W4MoC5 [P-6m2], Nb substituting for W (site 1 of 2), 1 in 16 | PBEsol | substitution energy: 0.08 eV
C38-type manganese aluminum germanide, Co-on-Al substitution, 1 in 8 | HSE06 (remark: doubtful: it includes the strain energy of another functional's geometry) | substitution energy: 0.10 eV